Computed values

In experiments on GeO2 (amorphous), the Young's modulus is 43.1 GPa. In experiments on GeO2 (rutile structure, P42/mnm), the shear modulus is 150.8 GPa (298 K, isotropic average). Calculations on β-cristobalite-type GeO2 (I-42d, #122) with MACE-MPA-0 (machine-learned potential) yield an arithmetic mean of the Voigt and Reuss shear moduli of 19.43 GPa, a VRH-averaged elastic modulus E of 46.77 GPa, a c11 of 63.00 GPa, a c12 of -9.22 GPa, a c13 of 20.55 GPa and a c33 of 51.64 GPa.
Calculations on In3AlAs2Sb2 (P3m1) with PET-OMAD-S (machine-learned potential) yield an arithmetic mean of the Voigt and Reuss shear moduli of 21.57 GPa, a VRH-averaged elastic modulus E of 56.33 GPa, a c11 of 74.99 GPa, a c12 of 36.18 GPa, a c13 of 29.37 GPa and a c33 of 96.54 GPa.
With MACE-MPA-0 (machine-learned potential), we obtain for In5Ga2ScN8 (P3m1, #156) an arithmetic mean of the Voigt and Reuss shear moduli of 54.53 GPa, a VRH-averaged elastic modulus E of 142.1 GPa, a c11 of 196.1 GPa, a c12 of 86.83 GPa, a c13 of 74.13 GPa and a c33 of 221.9 GPa.
Calculations on Hf3TaSiGe (Aem2, #39) with PET-OMat-S (machine-learned potential) yield an arithmetic mean of the Voigt and Reuss shear moduli of 97.88 GPa, a VRH-averaged elastic modulus E of 240.5 GPa, a Γ-point frequency of the computational cell's topmost phonon branch of 352.8 1/cm, a total energy with respect to the C2-ordered phase of -3.807 meV per atom, a Poisson's ratio from the Hill-averaged bulk and shear moduli of 0.228 and a polycrystalline longitudinal sound velocity of 4.752 km/s.
Calculations on Pt3Ni5 (I-4m2, #119) with PET-OMat-S (machine-learned potential) yield an arithmetic mean of the Voigt and Reuss shear moduli of 82.33 GPa, a VRH-averaged elastic modulus E of 218.3 GPa, a c11 of 276.3 GPa, a c12 of 175.4 GPa, a c13 of 171.4 GPa and a c33 of 293.8 GPa.
With SevenNet-l3i5 (machine-learned potential), we obtain for BaHfS4 (C2/c, #15) an arithmetic mean of the Voigt and Reuss shear moduli of 8.53 GPa, a VRH-averaged elastic modulus E of 23.02 GPa, a Poisson's ratio from the Hill-averaged bulk and shear moduli of 0.349, a polycrystalline longitudinal sound velocity of 3.043 km/s, a transverse sound velocity v_t of the polycrystalline aggregate of 1.464 km/s and a θ_D from elastic constants of 156.2 K.
Calculations on LaHg2Zn (Fm-3m) with DFT-PBEsol yield an arithmetic mean of the Voigt and Reuss shear moduli of 8.92 GPa, a VRH-averaged elastic modulus E of 25.64 GPa, a c11 of 84.22 GPa, a c12 of 61.25 GPa, a c44 of 7.52 GPa and a Poisson's ratio from the Hill-averaged bulk and shear moduli of 0.438.
Calculations on RbNa2Bi (Pmmn, #59) with DFT-PBEsol yield an arithmetic mean of the Voigt and Reuss shear moduli of 6.60 GPa, a VRH-averaged elastic modulus E of 16.65 GPa, an energy per atom referenced to the Fm-3m structure of 4.37 meV per atom, a Poisson's ratio from the Hill-averaged bulk and shear moduli of 0.261, a polycrystalline longitudinal sound velocity of 2.327 km/s and a transverse sound velocity v_t of the polycrystalline aggregate of 1.324 km/s.
With DFT-r2SCAN, we obtain for K2S5 (C2/m, #12) an arithmetic mean of the Voigt and Reuss shear moduli of 12.94 GPa, a VRH-averaged elastic modulus E of 32.70 GPa, a Poisson's ratio from the Hill-averaged bulk and shear moduli of 0.263, a polycrystalline longitudinal sound velocity of 4.213 km/s and a transverse sound velocity v_t of the polycrystalline aggregate of 2.388 km/s.
Calculations on MgBeGe2P4 (I-4, #82) with PET-OMat-S (machine-learned potential) yield an arithmetic mean of the Voigt and Reuss shear moduli of 42.12 GPa, a VRH-averaged elastic modulus E of 105.5 GPa, a c11 of 109.3 GPa, a c12 of 51.30 GPa, a c13 of 51.81 GPa and a c33 of 112.7 GPa.
Calculations on Pt2PdCo3 (P3m1, #156) with SevenNet-l3i5 (machine-learned potential) yield an arithmetic mean of the Voigt and Reuss shear moduli of 34.66 GPa, a VRH-averaged elastic modulus E of 98.15 GPa, a c11 of 295.1 GPa, a c12 of 171.4 GPa, a c13 of 151.3 GPa and a c33 of 235.6 GPa.
Calculations on Cu3Mg (Pm-3m) with EAM (force field) yield an arithmetic mean of the Voigt and Reuss shear moduli of 23.39 GPa, a VRH-averaged elastic modulus E of 65.04 GPa, a c11 of 110.3 GPa, a c12 of 93.28 GPa, a c44 of 44.70 GPa and a Poisson's ratio from the Hill-averaged bulk and shear moduli of 0.391.